First-principles data

## CsKSiH₆ (space group F-43m), (110) face, 11.4 Å slab
HISS+SOC results
theoretical minimum vertical band gap: 3.635 eV

## HfFePtAl (space group F-43m), Ga at the Al position, 1 out of 8
PET-OMat-S (machine-learned potential) results
energy of substitution: 0.52 eV

## TaNiSi (space group R-3m)
MS-PBEl results
DOS near E_F (about ±0.2 eV): 0.525 states/eV per atom

## AuGa (space group P6₃/mmc), (11-20) face, 5.8 Å slab
PET-OMat-S (machine-learned potential) results
surface energy σ: 0.62 J/m^2

## Pd₄Ga₃Sn (space group R3)
DFT (PBEsol) results
volume per atom: 15.5 A^3/atom

## Cs₂ScCoBr₆ (space group P-3m1)
DFT (PBEsol) results
formation enthalpy: -1.59 eV/atom

## TiRu₅Si₄ (space group P4/mmm), As at the Si position (site 2 of 2), 1 out of 16
r2SCAN meta-GGA results
DOS near E_F (about ±0.4 eV): 0.249 states/eV per atom

## Ca2Zn7In (space group C222), Cd substituting for Zn (site 3 of 5), 1 in 21
r2SCAN meta-GGA results
DOS near E_F (about ±0.4 eV): 0.401 states/eV per atom

## GaAlN2 (space group Pna21)
DFT (PBEsol) results
volume per atom: 10.9 A^3/atom

## ε-titanium monoxide, Pd at the Ti position (6-fold site), 1 out of 18
HSE06 hybrid DFT results
DOS near E_F (about ±0.4 eV): 0.192 states/eV per atom

## RhPd2Cu5 (space group Fmmm), Ru substituting for Rh, 1 in 4
DFT (PBEsol) results
DOS near E_F (about ±0.4 eV): 0.924 states/eV per atom
spin polarisation near the Fermi level: -5.96 %
total spin magnetic moment of the cell: 1.808 μ_B
highest spin moment of any atom: 0.689 μ_B

## Ta₄Ga₂C (space group Pbam)
DFT (PBEsol) results
Debye characteristic temperature from elastic data: 390.2 K

## Sn₃Ge₁₃ (space group Cm), neutral vacant Ge site (site 7 of 13), 48-atom host supercell
r2SCAN meta-GGA results
greatest distance moved by any host atom: 2.004 Å

## K₂CdCl₂Br₂ (space group I4/mmm)
HSE06 hybrid DFT results
volume per atom: 32.5 A^3/atom

## In₂STe₂ (space group Imm2), (100) face, 8.7 Å slab
DFT (PBEsol) results
theoretical energy band gap: 1.22 eV

## Mn₃Fe₄ (space group R3m), Ru at the Fe position (site 1 of 4), doped with 6.25% ruthenium
PBEsol+DMFT results
remark: not the ground state
largest persistent d-electron local moment in the paramagnet: 3.394 μ_B
largest unscreened (instantaneous) d-shell local moment: 3.596 μ_B

## MgAgCu₂ (space group I4/mmm)
r2SCAN meta-GGA results
DOS near E_F (about ±0.2 eV): 0.285 states/eV per atom
mean Fermi velocity ⟨v_F⟩: 11.91 10⁵ m/s

## FeCo3Ni2 (space group C2/m)
HSE12s results
DOS near E_F (about ±0.2 eV): 0.283 states/eV per atom
spin polarisation near the Fermi level: -33.19 %
highest spin moment of any atom: 3.345 μ_B

## CaY2Cu (space group P4/mmm), (110) surface, 4.9 Å film
DFT (PBEsol) results
surface energy σ: 0.82 J/m^2

## orthorhombic SrCuO₂, Pd at the Cu position, 1 out of 8
r2SCAN meta-GGA results
a: 3.597 Å
lattice parameter b: 16.24 Å
unit cell dimension c: 3.934 Å
mean distance between the dopant and its 4 nearest neighbours: 2.025 Å
change in cell volume per atom: 0.806 %

## MnFe₆Ni₇ (space group P4/mmm)
HSE06 hybrid DFT results
remark: doubtful: it includes the strain energy of another functional's geometry
formation enthalpy: -0.09 eV/atom

## W₂As₃ (space group C2/m), Zn at the W position (8-fold site), 1 out of 12
vdW-DF2 results
DOS near E_F (about ±0.4 eV): 0.415 states/eV per atom

## BaTi₂Nb₂O₆ (space group Cmmm), F at the O position (6-fold site), 1 out of 18
SevenNet-l3i5+D3(BJ) (machine-learned potential) results
energy of substitution: -0.26 eV

## Ti₂CrCN₂ (space group I4mm)
PET-OMat-S (machine-learned potential) results
remark: not the ground state
bulk modulus: 240 GPa

## NiSn₆Bi (space group C2/m)
r2SCAN meta-GGA results
DOS near E_F (about ±0.4 eV): 0.439 states/eV per atom

## Ta₉Nb₂ (space group C2/m), (110) face, 8.9 Å slab
rev-vdW-DF2 results
DOS near E_F (about ±0.2 eV): 1.210 states/eV per atom

## lead(IV) sulfide (space group Pnnm), (100) face, 10.8 Å slab
mTASK results
ionization energy: 4.35 eV

## Pt7Ni2 (space group P-31m), (11-20) surface, 4.7 Å film
r2SCAN meta-GGA results
mean nearest-neighbor separation: 2.511 Å
height difference between the highest and lowest nuclei in the film: 3.435 Å
minimum distance between any two atoms: 2.455 Å

## SnSiAs₂S₂ (space group P1)
rev-vdW-DF2 results
volume per atom: 25.0 A^3/atom

## MgZrN₂ (space group I4₁/amd), (101) face, 4.0 Å slab
HISS results
E_vac − E_CBM: 1.88 eV

## BaMg₆Ag₂Au₂ (space group Amm2)
DFT (PBEsol) results
formation enthalpy: -0.38 eV/atom

## NbVMoSi2 (space group Cmmm)
HSE06 hybrid DFT results
theoretical energy band gap: 0.00 eV